Computed values

We ran HSE06 on TaInZn2O6 (space group R3, No. 146) and found that its formation energy from the elements is -2.03 eV atom⁻¹.

When CuB2O4 (space group P21/c) is calculated with r²SCAN, the formation energy from the elements is -1.96 eV atom⁻¹.